First-principles data

HfZrSi2 (space group Pmc21), (010) surface, 10.5 Å film; DFT-PBE (remark: doubtful: it includes the strain energy of another functional's geometry); surface energy: 2.3 J/m²